Simulation summary

At the HSE06+BSE level, trigonal WAlGaO₆ (space group P3̄1c) shows a binding energy E_bind of the lowest momentum-direct exciton of 0.825 eV, a spectral position of the lowest-energy bright exciton of 3.614 eV and a real part of the complex refractive index at 589 nm with excitonic effects of 2.318.

According to PBEsol+D3(BJ), triclinic GaAgP₂Se₅S (space group P1) has an average volume per atom of 21.2 Å³ per atom.